Calculated properties

In2Ag9Sr3 [C2/m, #12], La dopant on a Sr site (18-fold site), 1 of 6 replaced by DFT (PBEsol) → energy of substitution 0.08 eV
Pb5Mg2Se7 [P-1, #2], Au dopant on a Mg site, 1 of 4 replaced by DFT (r2SCAN) → energy of substitution 3.36 eV
ZrSi2 [C2/c], In substituting for Zr, 1 in 10 by DFT (LDA) (remark: doubtful: it includes the strain energy of another functional's geometry) → energy of substitution 5.22 eV
h-yttrium indium oxide, Ni dopant on an In site, 1 of 6 replaced by DFT (r2SCAN) (remark: doubtful) → energy of substitution 2.87 eV
cubic zirconium vanadate [Pa-3, #205], Br dopant on an O site (next to 1 V), 1 of 28 replaced by vdW-DF-cx (remark: doubtful: it includes the strain energy of another functional's geometry) → energy of substitution 2.70 eV
hP12-WB2 [P63/mmc], Fe substituting for W, 1 in 16 by DFT (r2SCAN) → energy of substitution 1.00 eV
HgAg2SiS4 [Pmn2_1, #31], Cu dopant on a Hg site, 1 of 4 replaced by r2SCAN+D3(BJ)-ATM → energy of substitution 0.29 eV
1T-NbSe2 [P-3m1], Zn substituting for Nb, 1 in 9 by r2SCAN+rVV10 → energy of substitution 2.31 eV
NiPtRh2 [P4/mmm, #123], Li dopant on a Ni site, 1 of 8 replaced by DFT (PBEsol) → energy of substitution -0.51 eV
ordered PbSe0.5Te0.5 [Pm, #6], As dopant on a Te site (site 3 of 3), 1 of 6 replaced by SOGGA (remark: doubtful) → energy of substitution 0.88 eV
PtCoWTi [Pmmm, #47], Ta dopant on a Ti site, 1 of 8 replaced by SevenNet-0 (machine-learned potential) (remark: doubtful: it relaxed to a cell whose proportions differ from the given one's by over 8%) → energy of substitution 0.63 eV
Zn2TiMg [P4/mmm, #123], Li dopant on a Zn site, 1 of 16 replaced by DFT (PBEsol) → energy of substitution 0.72 eV
SnBiSe [P3m1], In substituting for Bi (next to 3 Bi and 3 Se), 1 in 8 by optPBE-vdW (remark: doubtful: it includes the strain energy of another functional's geometry) → energy of substitution 0.39 eV
strontium orthogermanate [P2_1/c, #14], Sn dopant on a Ge site, 1 of 4 replaced by AM05 (remark: doubtful: it includes the strain energy of another functional's geometry) → energy of substitution 1.80 eV
HgSnAs2 [I-42d], In substituting for Sn, 1 in 8 by DFT (PBEsol) → energy of substitution 0.09 eV
Mo2WTiSi8 [P4/mmm, #123], Fe dopant on a Mo site, 1 of 8 replaced by hybrid DFT (HSE06) → energy of substitution 2.73 eV
CuAl2-type iron distannide, Na dopant on a Fe site, 1 of 8 replaced by DFT (r2SCAN) (remark: not the ground state) → energy of substitution 0.51 eV
Sc3P [Pnma, #62], Mg dopant on a Sc site (3-fold site), 1 of 24 replaced by r2SCAN+D3(BJ)-ATM → energy of substitution 0.73 eV
Al6Cu3NiCo2 [Cm, #8], Pd dopant on a Cu site (site 2 of 3), 1 of 9 replaced by AM05 (remark: doubtful: it includes the strain energy of another functional's geometry) → energy of substitution -1.09 eV
Sb2Se2Te [R-3m], Ag substituting for Sb, 1 in 14 by rVV10 (remark: doubtful) → energy of substitution 0.76 eV
PbZnSeTe, Tl substituting for Pb in a sheet, 1 in 9 by MACE-MPA-0+D3(BJ) (machine-learned potential) → energy of substitution -0.07 eV
RhYMg [Pnma, #62], Ag dopant on a Mg site, 1 of 8 replaced by DFT (PBEsol) → energy of substitution 0.19 eV
zincblende cadmium sulfide [F-43m, #216], C dopant on a S site, 1 of 16 replaced by DFT (PBEsol) → energy of substitution 6.45 eV
Ta2CrB2 [P4/mbm], Ga substituting for B, 1 in 12 by r2SCAN+rVV10 → energy of substitution 2.92 eV
SnTi2 [P6_3/mmc, #194], Bi dopant on a Ti site (11-fold site), 1 of 24 replaced by DFT (PBEsol) → energy of substitution 2.83 eV
molybdenum diphosphide [Cmc2_1, #36], Ta dopant on a Mo site, 1 of 12 replaced by r2SCAN+SOC (remark: doubtful: it includes the strain energy of another functional's geometry) → energy of substitution -0.17 eV
Sn4AgPt3Sr2 [P-4m2, #115], Ni dopant on a Pt site (4-fold site), 1 of 12 replaced by SOGGA11 (remark: doubtful: it includes the strain energy of another functional's geometry) → energy of substitution 0.91 eV
L21 AlMn2Ti, Sn dopant on an Al site, 1 of 8 replaced by DFT (r2SCAN) (remark: doubtful) → energy of substitution 0.36 eV
rhombohedral double perovskite TaBiBa2O6, Ir dopant on a Bi site, 1 of 4 replaced by hybrid DFT (HSE06) → energy of substitution 1.66 eV
PtTa [Pmma, #51], Zn dopant on a Pt site, 1 of 16 replaced by SevenNet-0 (machine-learned potential) → energy of substitution 1.13 eV
RuCo2Ni3Al6 [Pmm2], Mn substituting for Ni (next to 8 Al, 5 Ni and 1 Ru), 1 in 6 by hybrid DFT (HSE06) (remark: doubtful: it includes the strain energy of another functional's geometry) → energy of substitution 1.25 eV
ordered Cs1.5Rb0.5S [P-4m2, #115], Se dopant on a S site, 1 of 16 replaced by MACE-MPA-0 (machine-learned potential) → energy of substitution -0.21 eV